DFT results

Compound & Space group & Theory & Volume-normalised absorption cross-section of a small spherical particle in water over 400–700 nm [μm²/μm³] & Volume-normalised absorption cross-section of a small spherical particle in water over 700–1350 nm [μm²/μm³] \\
\hline
Ni-Ir-Zn compound Ni$_6$IrZn$_5$ & Immm & r²SCAN & 19 & 3.3 \\
Pd2AuAl3 & P4/mmm & r²SCAN & 19 & 6.4 \\
Y-Ni-Al-Sn compound Y$_3$NiAl$_3$Sn$_2$ & P$\bar{6}$2m & r²SCAN & 12 & 4.7 \\
Li$_2$PtH$_2$ (lithium platinum hydride) & Immm & r²SCAN & 51 & 1.9 \\
Mg-Zr-Pt compound Mg$_2$ZrPt$_3$ & P$\bar{3}$m1 & r²SCAN & 27 & 3.9 \\
ScTa$_4$S$_8$ (scandium tantalum sulfide) & P6$_3$/mmc & r²SCAN & 8.5 & 1.9 \\
Hg$_2$SnI$_2$ (mercury tin iodide) & Cmmm & r2SCAN+rVV10 & 20 & 2.4 \\
HfNiCu & Cmcm & r²SCAN & 16 & 5.5 \\
CuPd$_3$Se$_6$ (copper palladium selenide) & R3 & r²SCAN & 18 & 5.1 \\
Sc-Cu-Ga compound Sc$_3$Cu$_3$Ga$_8$ & Immm & r²SCAN & 10 & 3.6 \\
Ni-In-Bi compound Ni$_6$InBi & P4/mmm & r²SCAN & 21 & 2.8 \\
Ca-Rh-Cu compound Ca$_2$RhCu & Amm2 & r²SCAN & 22 & 6.6 \\